First-principles data

We ran r²SCAN on Ta3WGe4Si4 in Cm and found that its formation enthalpy is -0.21 eV/atom.
When MoRuP in P-62m is calculated with GGA-PBE, the lattice parameter along the a axis is 6.062 Å, the cell length c is 3.878 Å, the theoretical density is 9.201 g/cc, the average distance from each atom to its closest neighbor is 2.357 Å and the minimum atomic pair distance r_min is 2.271 Å.
We ran PBE+D3 on chalcopyrite CGSe (110) in I-42d (8.0 Å film) and found that its calculated E_gap is 0.99 eV. Experiment gives bulk CuGaSe2 (chalcopyrite, I-42d) a band gap of 1.63 eV (298 K, one of two listed values).
We ran GGA-PBEsol on MgZn4O5 in I-4 and found that its reciprocal of the direction-averaged inverse hole effective mass is 0.572 m_e, its polycrystalline shear modulus in the Voigt-Reuss-Hill approximation is 40.47 GPa, its isotropic Young's modulus in the Voigt–Reuss–Hill (VRH) scheme is 110.7 GPa, its C11 is 181.7 GPa and its C12 is 109.5 GPa.